First-principles data

At the rVV10 level, Ga2BSb3 (P3m1) (remark: doubtful: it includes the strain energy of another functional's geometry) shows a formation energy from the elements of 0.20 eV atom⁻¹.
Experiment gives SiO2 (P3221) a formation enthalpy of -910.9 kJ/mol (low quartz (α-quartz), 298 K). According to MACE-MPA-0 (machine-learned potential), alpha-quartz silicon(IV) oxide has a formation energy from the elements of -2.97 eV atom⁻¹.
At the DFT-PBEsol level, Sc3AlN4 (Pmmm) shows a formation energy from the elements of -1.81 eV atom⁻¹.
According to DFT-PBE, TaNbW2 (F-43m) has a formation energy from the elements of -0.07 eV atom⁻¹.
At the DFT-PBEsol level, Ba2PbSnO6 (Fm-3m) shows a formation energy from the elements of -2.06 eV atom⁻¹.
At the PW91 level, AgAuRe2O8 (I-4) (remark: doubtful: it includes the strain energy of another functional's geometry) shows a formation energy from the elements of -1.13 eV atom⁻¹.
At the DFT-PBEsol level, Rb3Sb2Cl9 (P321) shows a formation energy from the elements of -1.43 eV atom⁻¹.
At the MACE-MPA-0 (machine-learned potential) level, RuAl2B6 (R-3m) shows a formation energy from the elements of 0.02 eV atom⁻¹.
According to WC, AgY2Ge2 (P4/mbm) (remark: doubtful: it includes the strain energy of another functional's geometry) has a formation energy from the elements of -0.78 eV atom⁻¹.
According to DFT-PBEsol, TaCr4C5 (R-3m) (in the ferromagnetic phase) has a formation energy from the elements of -0.02 eV atom⁻¹.
At the PBEsol+D3 level, GaAl2N3 (Cm) (Cm ordering, 44% unlike pairs) (remark: doubtful: it includes the strain energy of another functional's geometry) shows a formation energy from the elements of -1.42 eV atom⁻¹.
According to DFT-PBE, TaCu (R-3m) has a formation energy from the elements of 0.27 eV atom⁻¹.
At the WC level, Sr2TiSnO6 (P4/mmm) (remark: doubtful: it includes the strain energy of another functional's geometry) shows a formation energy from the elements of -2.76 eV atom⁻¹.
At the DFT-PBEsol level, TaNbCN (P4/mmm) shows a formation energy from the elements of -0.91 eV atom⁻¹.
According to vdW-DF-C09, TaSiCSn (R3m) (remark: doubtful: it includes the strain energy of another functional's geometry) has a formation energy from the elements of 0.41 eV atom⁻¹.
At the PET-OMat-S (machine-learned potential) level, CoNi2Al (R3m) shows a formation energy from the elements of -0.11 eV atom⁻¹.
At the PBE+rVV10L level, Ge2Ga2Se5 (P-3m1) (remark: doubtful: it includes the strain energy of another functional's geometry) shows a formation energy from the elements of -0.35 eV atom⁻¹.
According to DFT-PBEsol, NbRuN2 (P-6) has a formation energy from the elements of -0.48 eV atom⁻¹.
At the MACE-MPA-0 (machine-learned potential) level, lutetium orthotantalate (C2) shows a formation energy from the elements of -3.41 eV atom⁻¹.
According to DFT (LDA), CaSrO4 (C2/m) (remark: doubtful: it includes the strain energy of another functional's geometry) has a formation energy from the elements of -2.32 eV atom⁻¹.
At the PET-OMat-S (machine-learned potential) level, In4Al4As3Sb5 (Pmm2) shows a formation energy from the elements of -0.18 eV atom⁻¹.
At the vdW-DF-C09 level, InAlO3 (R3m) (remark: doubtful: it includes the strain energy of another functional's geometry) shows a formation energy from the elements of -2.14 eV atom⁻¹.
At the MS2 level, InTiAs2 (P3m1) (remark: doubtful: it includes the strain energy of another functional's geometry) shows a formation energy from the elements of -0.20 eV atom⁻¹.
According to DFT-r2SCAN, Co3PtSi4 (R3) has a formation energy from the elements of -0.41 eV atom⁻¹.